DFT results

crystal, system, method, remark, result
pristine Mo(110), "reaction Mo(PhEt)2 → C16H19Mo* + H* (by C-H scission; Mo(PhEt)2 = bis(ethylbenzene)molybdenum) at a full inhibitor layer of acetylacetone (enol) (bound by Hacac → C5H7O2* + ½ H2; 3.3 per nm²), less one molecule per cell,, A = 1.54 nm², P = 10 Pa", transition-state theory on rev-vdW-DF2//r2SCAN+rVV10, not checked against measurements; with estimated vibrations, "Ea(from adsorbed state, 250 °C) in the Arrhenius rate law 0.61 eV; log10[k(250 °C)/s⁻¹] for the adsorbed precursor state reacting 6.6; log10 of the reverse rate constant in s⁻¹ at 250 °C 1.9; log10 of the probability of reaction per gas-surface collision at 250 °C -5.3"
a-HfO₂ with an OH site density of 6.7 sites/nm², "reaction [C6H13S]* + Hf(NMe2)4 → NMe2* + [C6H13S]Hf(NMe2)3 (Hf(NMe2)4 = tetrakis(dimethylamido)hafnium) at a full inhibitor layer of hexanethiol (bound by HexSH + OH* → C6H13S* + H2O; 4.2 per nm²), less one molecule per cell,, A = 1.19 nm², P = 10 Pa", transition-state theory on optB88-vdW//r2SCAN+rVV10, "not checked against measurements; from a constrained structure, not a true saddle; one patch of a glass that a learned potential made; the constraint may raise the top; with estimated vibrations", "Ea(from adsorbed state, 250 °C) in the Arrhenius rate law 1.28 eV; log10[k(250 °C)/s⁻¹] for the adsorbed precursor state reacting -2.8; log10 of the probability of reaction per gas-surface collision at 250 °C -12.4"
"TiN (100), bare", "reaction [C2H3O2]* + Ru(C6H6)(chd) → [C2H3O2]Ru(C6H6)* + chd (Ru(C6H6)(chd) = (benzene)(1,3-cyclohexadiene)ruthenium) at a full inhibitor layer of acetic acid (bound by AcOH → C2H3O2* + ½ H2; 5.6 per nm²), A = 1.78 nm², P = 10 Pa", transition-state theory on optB88-vdW//r2SCAN+rVV10, "not checked against measurements; a higher saddle may lie on the way; from a constrained structure, not a true saddle; the constraint may raise the top; with estimated vibrations", "Ea(from adsorbed state, 250 °C) in the Arrhenius rate law 4.32 eV; log10[k(250 °C)/s⁻¹] for the adsorbed precursor state reacting -28.6; log10 of the probability of reaction per gas-surface collision at 250 °C -41.0"
amorphous Al2O3 with 7.2 OH per nm², "reaction [C4H9O3P]H* + MoCl5 → [C4H9O3P]MoCl4* + HCl at a full inhibitor layer of butylphosphonic acid (bound by BuPO3H2 + OH* → PC4H10O3* + H2O; 5.4 per nm²), less one molecule per cell,, 1.11 nm² cell, gas at 10 Pa", transition-state theory on rev-vdW-DF2//r2SCAN+rVV10, "not checked against measurements; from a constrained structure, not a true saddle; one patch of a glass that a learned potential made; the reference layer relaxed to a lower form; the slab has a lower form; the true top may be higher; with estimated vibrations", "Ea(from adsorbed state, 400 °C) in the Arrhenius rate law 0.62 eV; log10[k(400 °C)/s⁻¹] for the adsorbed precursor state reacting 8.5; log10 of the probability of reaction per gas-surface collision at 400 °C -2.6"
pristine Cu(111), "reaction HfCp(NMe2)3 → C11H22HfN3* + H* (by C-H scission; HfCp(NMe2)3 = (cyclopentadienyl)tris(dimethylamido)hafnium) at a full inhibitor layer of 1-hexyne (bound by BuCCH → C6H9* + ½ H2; 6.1 per nm²), less one molecule per cell,, A = 1.48 nm², P = 10 Pa", transition-state theory on optB88-vdW//r2SCAN+rVV10, "not checked against measurements; a surface atom is drawn up, over an unknown barrier; from a constrained structure, not a true saddle; with estimated vibrations", "Ea(from adsorbed state, 250 °C) in the Arrhenius rate law 3.07 eV; log10[k(250 °C)/s⁻¹] for the adsorbed precursor state reacting -16.9; log10 of the probability of reaction per gas-surface collision at 250 °C -28.0"
a-SiO₂ with an OH site density of 4.1 sites/nm², "reaction [C4H9O3P]H* + Hf(NMe2)4 → [C4H9O3P]Hf(NMe2)3* + HNMe2 (Hf(NMe2)4 = tetrakis(dimethylamido)hafnium) at a full inhibitor layer of butylphosphonic acid (bound by BuPO3H2 + OH* → PC4H10O3* + H2O; 3.4 per nm²), A = 1.45 nm², P = 10 Pa", transition-state theory on HSE06-D3(BJ)//r2SCAN+rVV10, "not checked against measurements; from a constrained structure, not a true saddle; one patch of a glass that a learned potential made; the slab has a lower form; the top may be a constrained point on the way into the layer; with estimated vibrations", "Ea(from adsorbed state, 250 °C) in the Arrhenius rate law 0.36 eV; log10[k(250 °C)/s⁻¹] for the adsorbed precursor state reacting 6.8; log10 of the probability of reaction per gas-surface collision at 250 °C -6.5"
surface product of MoCl₅ + N-H* → N-MoCl₄* + HCl on a-Si₃N₄ with 4.3 NH₂ and 4.3 NH sites per square nanometer, "reaction MoCl4* + H2 → MoHCl3* + HCl, A = 1.16 nm², P = 10 Pa", transition-state theory on r2SCAN+rVV10, not checked against measurements; its edge-sharing tetrahedra may be unusually reactive; one patch of a glass that a learned potential made; the precursor's own reaction is doubtful; the slab has a lower form, "Ea(from adsorbed state, 250 °C) in the Arrhenius rate law 1.00 eV; log10 of the attempt frequency for reaction from the adsorbed state in s⁻¹ at 250 °C 9.6; log10[k(250 °C)/s⁻¹] for the adsorbed precursor state reacting 0.0; log10 of the probability of reaction per gas-surface collision at 250 °C -12.7"
bare C54-TiSi2(001), "reaction Mo(MeCp)(CO)2(NO) → O* + C8H7MoNO2* (Mo(MeCp)(CO)2(NO) = dicarbonyl(methylcyclopentadienyl)(nitrosyl)molybdenum), 1.57 nm² cell, gas at 10 Pa", transition-state theory on optB88-vdW//r2SCAN+rVV10, r2SCAN+rVV10 missed its lab check on sticking probabilities; other bonds change too; the adsorbed molecule has a nearly broken bond; the slab has a lower form, "Ea(from adsorbed state, 250 °C) in the Arrhenius rate law 0.07 eV; log10[k(250 °C)/s⁻¹] for the adsorbed precursor state reacting 12.2"
amorphous TiO2 with 4.1 OH per nm², "reaction O-H* + butanal → O-(butanal·H)*, 1.46 nm² cell, gas at 10 Pa", transition-state theory on rev-vdW-DF2//r2SCAN+rVV10, this method missed its lab check on sticking probabilities; one patch of a glass that a learned potential made, "Ea(from adsorbed state, 250 °C) in the Arrhenius rate law 0.50 eV; log10[k(250 °C)/s⁻¹] for the adsorbed precursor state reacting 7.1; log10 of the reverse rate constant in s⁻¹ at 250 °C 10.6; log₁₀ of the forward reaction rate per surface site (s⁻¹) at 250 °C, back reaction ignored 2.6"
bare Ru(0001), "reaction HfCp(NMe2)3 → C11H22HfN3* + H* (by C-H scission; HfCp(NMe2)3 = (cyclopentadienyl)tris(dimethylamido)hafnium) at a full inhibitor layer of benzaldehyde (bound by benzaldehyde → C7H5O* + ½ H2; 2.5 per nm²), 1.57 nm² cell, gas at 10 Pa", transition-state theory on rev-vdW-DF2//r2SCAN+rVV10, not checked against measurements; with estimated vibrations, "Ea(from adsorbed state, 250 °C) in the Arrhenius rate law 1.05 eV; log10[k(250 °C)/s⁻¹] for the adsorbed precursor state reacting -1.7; log10 of the probability of reaction per gas-surface collision at 250 °C -13.7"
"Ge(100)-(2×1), with one H on each dimer atom", "reaction Ge-H* + Ge2H6 → Ge-GeH2(GeH3)* + H2, 1.28 nm² cell, gas at 10 Pa", transition-state theory on ωB97M-V//r2SCAN+rVV10, r2SCAN+rVV10 missed its lab check on sticking probabilities; a lower path may exist, "Ea(from adsorbed state, 250 °C) in the Arrhenius rate law 2.18 eV; log10[k(250 °C)/s⁻¹] for the adsorbed precursor state reacting -8.7; log10 of the reverse rate constant in s⁻¹ at 250 °C -13.6; log10 of the probability of reaction per gas-surface collision at 250 °C -20.6"
pristine W(110), "reaction HfCl4 → HfCl3* + Cl* at a full inhibitor layer of 1,3-dimethylimidazol-2-ylidene (bound by IMe → C5H7N2* + ½ H2; 3.4 per nm²), A = 1.48 nm², P = 10 Pa", transition-state theory on r2SCAN+rVV10, "not checked against measurements; from a constrained structure, not a true saddle; the inhibitors move aside, over an unknown barrier; the top may be a constrained point on the way into the layer; with estimated vibrations", "Ea(from adsorbed state, 250 °C) in the Arrhenius rate law 0.65 eV; log10 of the attempt frequency for reaction from the adsorbed state in s⁻¹ at 250 °C 13.5; log10[k(250 °C)/s⁻¹] for the adsorbed precursor state reacting 7.2; log10 of the reverse rate constant in s⁻¹ at 250 °C 9.5; log₁₀ of the forward reaction rate per surface site (s⁻¹) at 250 °C, back reaction ignored 0.5"
a-InGaZnO₄ with an OH site density of 6.9 sites/nm², "reaction OH* + BuSH → SBu* + H2O (BuSH = butanethiol), A = 1.16 nm², P = 10 Pa", transition-state theory on ωB97M-V//r2SCAN+rVV10, r2SCAN+rVV10 missed its lab check on sticking probabilities; one patch of a glass that a learned potential made; the slab has a lower form, "Ea(from adsorbed state, 250 °C) in the Arrhenius rate law 0.35 eV; log10[k(250 °C)/s⁻¹] for the adsorbed precursor state reacting 9.2; log10 of the reverse rate constant in s⁻¹ at 250 °C 12.5; log10 of the probability of reaction per gas-surface collision at 250 °C -0.8"
"model Ru native oxide: disordered RuO₂ overlayer on Ru(0001), 3.8 OH per nm²", "reaction OH* + H2 → H* + H2O, A = 1.57 nm², P = 10 Pa", transition-state theory on rev-vdW-DF2//r2SCAN+rVV10, r2SCAN+rVV10 missed its lab check on barriers; its electronic state is in doubt; one patch of a glass that a learned potential made, "Ea(from adsorbed state, 250 °C) in the Arrhenius rate law 0.54 eV; log10[k(250 °C)/s⁻¹] for the adsorbed precursor state reacting 7.0; log10 of the reverse rate constant in s⁻¹ at 250 °C 3.2; log10 of the probability of reaction per gas-surface collision at 250 °C -7.5"
"bare WC(0001), ending in W", "reaction H2 → H* + H*, A = 0.88 nm², P = 10 Pa", transition-state theory on r2SCAN+rVV10, this method missed its lab check on barriers, "Ea(from adsorbed state, 250 °C) in the Arrhenius rate law 0.11 eV; log10 of the attempt frequency for reaction from the adsorbed state in s⁻¹ at 250 °C 12.6; log10[k(250 °C)/s⁻¹] for the adsorbed precursor state reacting 11.6; log10 of the reverse rate constant in s⁻¹ at 250 °C -4.1; log10 of the probability of reaction per gas-surface collision at 250 °C 0.0"
Si₀.₅Ge₀.₅(100)(2×1) at 1 ML H coverage (one H on each dimer atom), "reaction Ge-H* + PCl3 → Ge-Cl* + PHCl2, A = 1.22 nm², P = 10 Pa", transition-state theory on r2SCAN+rVV10, this method missed its lab check on sticking probabilities; a lower path may exist; one random arrangement of the alloy, "Ea(from adsorbed state, 250 °C) in the Arrhenius rate law 1.17 eV; log10 of the attempt frequency for reaction from the adsorbed state in s⁻¹ at 250 °C 12.0; log10[k(250 °C)/s⁻¹] for the adsorbed precursor state reacting 0.7; log10 of the reverse rate constant in s⁻¹ at 250 °C -2.7; log10 of the probability of reaction per gas-surface collision at 250 °C -13.0"